When Cu6Al19Se32 in P-42m is calculated with r2SCAN meta-GGA, the density is 4.26 g/cm³, the energy above competing phases is 6 meV/atom, the cohesive energy is 3.91 eV/atom and the states at Fermi level is 0.25 per eV per atom.
When ScZrNi6(0001) surface in P-6m2 is calculated with r2SCAN meta-GGA, the surface energy is 2.1 J/m2.
We ran HSE06 hybrid DFT on dibasic strontium phosphate in P2_12_12_1 and found that its formation energy is -2.5 eV/atom. When SrHPO4 (phase not stated) is measured, the formation enthalpy is -1805 kJ/mol (298 K).
We ran r2SCAN+rVV10 on Ba2PdH4 in I4/mmm and found that its bulk modulus is 34 GPa.
When Ba3SnS5 in P4/ncc is calculated with HSE06 hybrid DFT, the calculated band gap is 3.0 eV.
When CdZnIn4Se4S4 in Pm is calculated with r2SCAN+rVV10, the density is 5.08 g/cm³, the energy above competing phases is 27 meV/atom and the cohesive energy is 3.37 eV/atom.
When potassium trichlorostannate in P2_12_12_1 is calculated with r2SCAN+rVV10, the hole self-trapping energy is 0.85 eV and the depth of the self-trapped hole's level is 2.19 eV.
We ran r2SCAN meta-GGA on Y2PbSnGe2 in Pmmn and found that its volume is 25 Å³/atom.
We ran HSE06 hybrid DFT on BiMnSbSeS3 in Cmc21 and found that its calculated band gap is 1.8 eV.
When Cs4VMo3(SO4)8 in P-3 is calculated with r2SCAN+U, the calculated band gap with spin-orbit coupling is 1.73 eV.
When ZrTiBi(112) surface in I4/mmm is calculated with r2SCAN+rVV10, the work function is 3.8 eV.
When Ba3AgS2 in Cmcm is calculated with r2SCAN+rVV10, the calculated band gap is 0.0 eV.
When CsAuSiS3 in C2/m is calculated with r2SCAN+rVV10, the density is 4.49 g/cm³ and the cohesive energy is 4.03 eV/atom.
We ran r2SCAN meta-GGA on BiSc3S6(20-1) surface in P2_1/m and found that its surface energy is 0.5 J/m2.
When KNaIn2F6 in Pc is calculated with r2SCAN+rVV10, the formation energy is -2.8 eV/atom.
When Ca4Cd3ZnHf8O24(100) surface in Pmc2_1 is calculated with r2SCAN meta-GGA, the ionization potential is 6.1 eV.
We ran r2SCAN meta-GGA on GdMg11GaSi11O36 in Pm (remark: the magnetic order is undecided) and found that its largest atomic moment is 6.82 μB, its magnetisation is 0.16 T and its lead of parallel spins over the best other order is 0.0 meV per magnetic atom.
When HgMo2Te4 in P-6m2 is calculated with r2SCAN+rVV10, the volume is 26 Å³/atom.
When Mn3GeAs2(10-11) surface in P6_3/mmc is calculated with r2SCAN meta-GGA, the work function is 4.7 eV.
We ran r2SCAN meta-GGA on M'-gadolinium tantalate (remark: without LO-TO splitting) and found that its highest zone-center phonon is 803 cm-1.
We ran r2SCAN meta-GGA on Nb2Ni5Pd(001) surface in P2_1/m (without spin polarization) and found that its surface energy is 1.6 J/m2.
When KTmZrSe4 in P2/c is calculated with r2SCAN+rVV10 (remark: 4f moments left out), the magnetic moment is 0.0 μB/atom.
When Ba2AcZr3AsO8 in Pmma is calculated with r2SCAN meta-GGA, the formation energy is -3.3 eV/atom.
When InGaN2 in C222 is calculated with r2SCAN meta-GGA, the magnetic moment is 0.0 μB/atom.
When LuHf2O5I in P2_1/c is calculated with r2SCAN meta-GGA, the density is 8.86 g/cm³, the energy above competing phases is 32 meV/atom and the cohesive energy is 7.09 eV/atom.
When Mo6Ni3GaN2 in R32 is calculated with r2SCAN meta-GGA, the shear modulus is 139 GPa and the Young's modulus is 358 GPa.
We ran r2SCAN+rVV10 on K2PbSnBr2Cl4(01-2) surface in P1 and found that its surface energy is 0.3 J/m2.
We ran r2SCAN meta-GGA on Ac3O4 in P-3m1 and found that its formation energy is -3.4 eV/atom.
We ran r2SCAN meta-GGA on the (100) surface of LiCu5As2S8 in Pm and found that its surface energy is 0.3 J/m2.
When Au18Al17TaS36 in P-3m1 is calculated with B3LYP, the calculated band gap is 1.4 eV.
We ran r2SCAN+rVV10 on CsSc12Hf8B4S18 in Pmm2 and found that its magnetic moment is 0.0 μB/atom.
We ran r2SCAN meta-GGA on TiTa6Fe6(20-25) surface in R-3m and found that its surface energy is 2.8 J/m2.